With r²SCAN, we obtain for tetragonal Mg$_{3}$Sc$_{4}$Cu in No. 123 a unit-cell parameter a of 3.267 angstrom and a c lattice constant of 16.39 angstrom.